Computed values

Calculations on a neutral vacancy on the Cu sublattice in Ca3Cu2O5 [Immm, #71] (50-atom supercell, referenced to the pure elements) with GGA-PBEsol yield an E_form of 1.16 eV.